Calculated properties

According to HSE06, sodium lanthanum titanate (NaLaTi2O6) in No. 123 has a calculated smallest direct gap of 3.627 eV.
At the GW (G0W0 from PBEsol) level, TlSr2AsI2 in No. 187 (+1.5% (0001) biaxial strain) shows a calculated smallest direct gap of 1.337 eV.
According to PW91, Zr2HfO6 in No. 5 (-3% axial strain in the [001] direction) has a calculated smallest direct gap of 4.675 eV.
According to HSEsol, ScBiIn2O6 in P-3m1 (on the lattice of YBiIn2O6) has a calculated smallest direct gap of 3.135 eV.
Experimentally, unstrained WO3 (P21/c) has a smallest direct gap of 3.5 eV (direct optical gap, photoelectrochemical). According to PBE0@PBE, cubic tungstic oxide (+1.5% axial strain in the [111] direction) has a calculated smallest direct gap of 3.715 eV.
According to SCAN, ZrPbSr2O6 in No. 225 (P = 5 GPa) has a calculated smallest direct gap of 3.320 eV.
Experiment gives BaTiO3 (tetragonal, P4mm) a smallest direct gap of 3.13 eV (single crystal, 298 K, from k^2 extrapolation, optical absorption edge). According to GW (G0W0 from PBE), BaTiO3 in Amm2 has a calculated smallest direct gap of 4.038 eV.
At the B3LYP level, HgMgCl4 in No. 115 (P = 2 GPa) shows a calculated smallest direct gap of 3.902 eV.
At the LDA (VWN) level, Ca3SrF8 in No. 221 (+2% axial strain in the [111] direction) shows a calculated smallest direct gap of 6.779 eV.
At the GFN1-xTB (tight binding) level, a sheet of W2MoS3Se3 (+3.6% uniaxial strain in its plane, at right angles to a shortest lattice vector) shows a calculated smallest direct gap of 1.647 eV.
According to PBEsol, HfSnTe4 in I-4 (-1.2% biaxial strain in the (001) plane) has a calculated smallest direct gap of 0.501 eV.
According to HSE06@PBE, ZrSiO4 in Pmc21 has a calculated smallest direct gap of 6.869 eV.
At the MS2 level, Mg2GaAlIn2O8 in No. 6 (+1% axial strain in the [001] direction) shows a calculated smallest direct gap of 2.436 eV.
At the PBE0@PBE level, Ge2SiN4 in No. 11 (-1.5% (001) biaxial strain) shows a calculated smallest direct gap of 5.344 eV.
As measured, unstrained CaS (NaCl structure, Fm-3m) has a smallest direct gap of 5.34 eV (2 K, at X). At the B3LYP level, B1 calcium sulphide (-1% axial strain in the [001] direction) shows a calculated smallest direct gap of 4.769 eV.
According to LDA, Y3C2Br in P-3m1 (+0.75% biaxial strain in the (0001) plane) (remark: doubtful: the gap is so narrow that the bands may be crossed or inverted) has a calculated smallest direct gap of 0.087 eV.
At the PBEsol level, ZnMg2O3 in No. 164 (-2.4% (0001) biaxial strain) shows a calculated smallest direct gap of 3.115 eV.
According to HSE06@PBE, ZrAl2CaO6 in No. 123 (in the SrAl2ZrO6 lattice) has a calculated smallest direct gap of 4.390 eV.
In experiments on Ga0.75Al0.25As (alloy, F-43m), the band gap is 1.81 eV (film, 300 K, direct, reflectivity). According to HSE06@PBE, AlGa3As4 in No. 6 (+2% (001) biaxial strain) has a calculated smallest direct gap of 1.179 eV.
Experiment gives unstrained ZnO (zinc blende, F-43m) a band gap of 3.27 eV. According to LDA, zinc(II) oxide (ZnO) in No. 216 (+3% (111) biaxial strain, out-of-plane dimension fixed) has a calculated smallest direct gap of 0.495 eV.
According to AM05, HfZrBa2O6 in No. 225 has a calculated smallest direct gap of 3.278 eV.
At the PBE0@PBE level, Sn2Se3S in No. 8 shows a calculated smallest direct gap of 2.107 eV.
At the LDA level, GeSi3O8 in P3 (-1.6% uniaxial strain along [0001]) shows a calculated smallest direct gap of 4.901 eV.
At the HSE06@PBE level, ZrBaO2Cl2 in No. 99 (P = 4 GPa) shows a calculated smallest direct gap of 3.858 eV.